Computed values

DFT (LDA) run on Ga2S2Te in I41md, tetragonal, tantalum substituting for gallium, 1 in 16 (remark: doubtful: it includes the strain energy of another functional's geometry) finished: ΔE_sub = 2.22 eV
WC run on SrB4O7 in Pmn21, orthorhombic, germanium substituting for boron (site 2 of 2), 1 in 16 (remark: doubtful: it includes the strain energy of another functional's geometry) finished: ΔE_sub = 6.24 eV
PET-OMat-S (machine-learned potential) run on MoP2 in Cmc21, orthorhombic, tantalum substituting for molybdenum, 1 in 12 finished: ΔE_sub = -0.16 eV
rVV10 run on β-SnB4O7, gallium substituting for boron (site 1 of 2), 1 in 16 (remark: doubtful: it includes the strain energy of another functional's geometry) finished: ΔE_sub = 2.71 eV
DFT-PBEsol run on La4Ti3O12 in R-3, rhombohedral, scandium substituting for titanium (site 2 of 2), 1 in 6 finished: ΔE_sub = 2.01 eV
r²SCAN+rVV10 run on VNi in P4/nmm, tetragonal, silver substituting for nickel, 1 in 16 finished: ΔE_sub = 1.65 eV
DFT (LDA) run on K2HfNbO6 in Fm-3m, cubic, cesium substituting for potassium, 1 in 8 (remark: doubtful: it includes the strain energy of another functional's geometry) finished: ΔE_sub = 0.79 eV
hybrid DFT (HSE06) run on CuAl2-type Cr2B, carbon substituting for boron, 1 in 8 (remark: doubtful: it includes the strain energy of another functional's geometry) finished: ΔE_sub = 1.17 eV